Computed values

| Crystal | Space group | Case | Theory | Remark | Result |
|---|---|---|---|---|---|
| Au2CaSb2 | P21/m, monoclinic | 121Sb Mössbauer spectrum | r2SCAN+rVV10 | - | mean IS (vs. InSb) -0.50 mm/s |
| AuLaCaSi3 | Fmmm, orthorhombic | - | DFT-r2SCAN | - | D(EF) with spin-orbit interaction 0.38 per eV per atom |
| Al10Mg7 | R-3m, rhombohedral | - | DFT-r2SCAN | - | average volume per atom 20.1 A^3/atom |
| InMnF5 | C2/c, monoclinic | - | r2SCAN+U | elastically unstable | C44 -14.1 GPa; C55 46.8 GPa; C66 2.8 GPa; C15 43.2 GPa; C25 -20.2 GPa; C35 -12.5 GPa |
| ZnPd3Y2Ge4 | P-4m2, tetragonal | - | DFT-r2SCAN | - | C11 155 GPa; C12 71.2 GPa; C13 112 GPa; C33 153 GPa; C44 37.0 GPa; C66 43.4 GPa |
| Ir2RhHf | P4/mmm, tetragonal | - | DFT-r2SCAN | - | bare intraband plasma frequency ħω_p 6.12 eV; lowest principal unscreened plasma frequency 5.61 eV; LSPR quality factor −ε′/ε″ (λ = 633 nm) 0.11; solar absorptivity of the opaque material 39 %; luminous transmittance T_lum for a 10 nm thin film 24 %; hyperbolic window width 0.00 eV |
| Ir3Zr4 | R-3m, rhombohedral | - | DFT-r2SCAN | - | real permittivity ε′ at 633 nm 1.2; ε″(633 nm) 19 |
| C21H14BrClN2 | P-1, triclinic | - | DFT-r2SCAN | - | r2SCAN band gap without spin-orbit coupling 3.31 eV |